Simulation summary

3C-carborundum, P$_{Si}$-B$_{C}$ complex, 3C polytype, charge +1, spin 1/2, about Cs symmetry, nucleus: C with 4 Si at 1.88 to 1.89 Å, 3.08 Å from the atom with the most spin, mean of 2 alike by PBEsol on HSE06 geometries (remark: probably depends on the cell's size) -> A$_{iso}$(¹³C) 1.34 MHz, anisotropic ¹³C HFC A$_{aniso}$ (A∥ = A$_{iso}$ + 2A_aniso) 2.51 MHz, local spin population from Voronoi analysis 0.023 electrons
diamond (carbon), S$_{C}$-S$_{C}$ complex, charge -1, spin 1/2, about Cs symmetry, nucleus: C with 4 C at 1.43 to 1.60 Å and 1 S at 2.08 Å, 2.08 Å from the atom with the most spin by PBEsol on HSE06 geometries -> A$_{iso}$(¹³C) 38.3 MHz, anisotropic ¹³C HFC A$_{aniso}$ (A∥ = A$_{iso}$ + 2A_aniso) 0.84 MHz, local spin population from Voronoi analysis 0.013 electrons